orthorhombic TaZrWSi6 (space group #42) | r2SCAN | volume: 14.8 Å³ per atom
orthorhombic Nb2Ru (space group #69) | HSE06 | volume: 16.3 Å³ per atom